* NiInCu2 (#119): vdW-DF (remark: doubtful: it relaxed to a cell whose proportions differ from the given one's by over 8%) volume 14.9 Å³ per atom